Simulation summary

## silicon-I, (F_i + Vac_Si) complex, charge 0, spin 1/2, about Cs symmetry, nucleus: Si with 3 Si at 2.35 to 2.48 Å, 3.84 Å from the atom with the most spin, mean of 2 alike
HSE06 results
net spin within the atom's Voronoi cell: 0.020 electrons
integrated s spin density inside the atomic PAW sphere: 0.003 electrons
p-orbital spin population in the atom's PAW sphere: 0.003 electrons
d-projected spin magnetization within the atom's PAW sphere: 0.002 electrons

## 4H-silicon carbide, (Vac_Si + Cl_C) complex, 4H polytype, charge +2, spin 3/2, on the hexagonal site of Si and the quasi-cubic site of C, about Cs symmetry, nucleus: Si with 4 C at 1.84 to 1.90 Å, 1.84 Å from the atom with the most spin
HSE06 results
remark: a state with opposed spins is lower; the ground state is unsure
net spin within the atom's Voronoi cell: 0.012 electrons
integrated s spin density inside the atomic PAW sphere: -0.004 electrons
p-orbital spin population in the atom's PAW sphere: -0.008 electrons
d-projected spin magnetization within the atom's PAW sphere: 0.012 electrons

## α-quartz silica in P3221, No. 154, (F_O + C_Si) complex, charge 0, spin 1/2, about C1 symmetry, nucleus: Si with 4 O at 1.61 to 1.64 Å, 2.67 Å from the atom with the most spin
PBEsol on HSE06 geometries results
net spin within the atom's Voronoi cell: 0.006 electrons